DFT results

- Ta2O5 [Pmmn], -3% biaxial strain in the (001) plane, other dimensions held: TM E(ε) − E(0) 43.20 meV atom⁻¹, ⟨σ_∥⟩ (tension positive) -16.55 GPa